Computed values

Compound & Space group & Case & Functional & Remark & Result \\
\hline
one tin atom incorporated on the aluminum sublattice in the outermost plane of the aluminum-terminated (100) face of NiAl & - & - & r²SCAN+rVV10 on rescaled rev-vdW-DF2 geometries & the same calculation in rev-vdW-DF2 missed its lab check on pure metals & impurity segregation energy, E(this site) − E(same site type 5.7 Å deep) -1.88 eV \\
hafnium mononitride (HfN) & Fm-3m, No. 225 & substitutional V on the Hf site at the coherent (111) twin boundary with the mirror plane on the cation layer & RPBE on r²SCAN geometries & not checked against measurements; this method finds another magnetic state & segregation energy at the site closest to the fault plane (negative = bound) 0.555 eV; segregation energy at the lowest-energy site near the fault (negative = bound) 0.063 eV \\